* amorphous Ta₂O₅ film surface with an areal OH density of 4.7/nm², reaction [C6H6N]* + MoO2Cl2 → Cl* + [C6H6N]MoO2Cl at a full inhibitor layer of aniline (bound by aniline + OH* → C6H6N* + H2O; 3.9 per nm²), less one molecule per cell,, 1.27 nm² cell: r²SCAN+rVV10 (remark: one patch of a glass that a learned potential made; the slab has a lower form) net Bader charge of the reacting Ta atom at the TS 2.92 e, net Bader charge of the reacting N atom at the TS -1.32 e, net Bader charge of the reacting Mo atom at the TS 2.48 e, net Bader charge of the reacting Cl atom at the TS -0.57 e
* the intermediate in the aqueous oxidation of the Ge-Ge bond of GeH(GeH3)F-GeH3 (a cluster model of germanium) by HO2⁻, 3 further explicit waters, etchant at 1 mol/L, multistep oxidation; at this point: adduct: ωB97M-V/SMD//B3LYP-D4 Wiberg bond index of the Ge–Ge bond to the leaving group 0.96, partial charge on the central Ge from IAO population analysis 0.59 e, charge of the departing Ge atom in the intrinsic atomic orbital basis 0.26 e, Wiberg bond index of the newly formed Ge–O bond 0.45
* zinc-blende SiGe, Cᵢ center, an ordered alloy, charge -1, spin 1/2, about Cs symmetry: DD-PBE0 on HSE06 geometries sum of C atomic spin populations 0.02 electrons, sum of Ge atomic spin populations 0.66 electrons, sum of Si atomic spin populations 0.32 electrons
* gaseous Bi(NH2)3, name: triamidobismuth: r²SCAN-D4//ωB97X-D3(BJ) (remark: not checked against measurements; the ion is at best metastable; a dipole-bound anion wouldn't show in this basis) adiabatic electron affinity EA_ad 0.09 eV
* gold cluster (n = 2) on a bare AlN(101̄0) substrate, unreacted with the surface: HSE06+D3(BJ)//r²SCAN+rVV10 (remark: the same calculation in r2SCAN+rVV10 missed its lab check) energy of the heaped or upright form less the flat-lying form 0.91 eV
* reaction Ti(CH3CH(CH3)O)(NH3)* → Ti(CH3CH(CH3)OH)(NH2)* on N/Ti-terminated TiN(100): harmonic transition-state theory on RPBE//rev-vdW-DF2 (remark: a reactant or product has no intact minimum) log10 of the rate constant of the forward reaction in s⁻¹ at 200 °C 1.8, log10 of the rate constant of the forward reaction in s⁻¹ at 300 °C 3.6, log10 of the rate constant of the forward reaction in s⁻¹ at 400 °C 4.9
* gas-phase reaction SnMe2F2 → SnMe2F + F: CCSD(T)//PBE0-D3(BJ) bond dissociation enthalpy at 298 K 508.2 kJ/mol
* SiHF₂* on Si-terminated C54-TiSi₂(111): rev-vdW-DF2 minimum bond length from adsorbed-species silicon to surface titanium 2.67 Å, shortest adsorbate-surface Si-Si bond length 2.82 Å, maximum F–Si bond distance in the adsorbate 1.64 Å, internal Si-H bond length of the adsorbate 1.50 Å
* AlOs (Pm3̄m, no. 221), V(Os) center: RPBE (remark: the same calculation in r2SCAN missed its lab check on diffusion in compounds; uses lower magnetic states in which it wasn't relaxed) defect formation energy (effective), E_f^eff, for the on-stoichiometry crystal at 300 °C 1.34 eV
* a 3-layer stack of MoSe2 in AbA BaB AbA stacking, sites lettered from the bottom, anions in capitals: r²SCAN+rVV10 (remark: not checked against measurements) change in average atomic-site electrostatic potential from layer 1 to layer 2 (numbered from the bottom up) 7.2 mV, interlayer electron transfer from layer 1 up to layer 2 -0.09 ×10¹² cm⁻², change in average atomic-site electrostatic potential from layer 2 to layer 3 (numbered from the bottom up) -7.2 mV, interlayer electron transfer from layer 2 up to layer 3 0.09 ×10¹² cm⁻²
* non-crystalline InGaZnO₄ formed by cooling at 3 kelvin per picosecond, O atom (bonded to 2 In, 1 Ga and 1 Zn; 2.56 Å from the defect) at interstitial H (charge -1; as H on metal; nearest metals Ga at 1.7 Å, Zn at 1.8 Å, Ga at 2.5 Å, In at 2.9 Å and In at 3.2 Å): LAK on r²SCAN geometries (remark: such values missed their lab check; a learned potential made the glass; usually not the lowest form at this charge) ¹⁷O NMR quadrupolar coupling parameter C_Q -0.96 MHz
* Ca,Nb-codoped polar orthorhombic ZrO₂ (Pca2₁) with 3.12% Ca and 6.25% Nb on the cation sites, stress-free, one quasi-random Zr29Nb2CaO64 cell, single domain, axis 1 the long one and 3 along the polarization as counted from fluorite: DFT-r2SCAN (remark: not checked against measurements) second-order elastic constant C11 333 GPa, second-order elastic constant C22 374 GPa, second-order elastic constant C33 368 GPa, second-order elastic constant C23 121 GPa, second-order elastic constant C13 96 GPa, second-order elastic constant C12 126 GPa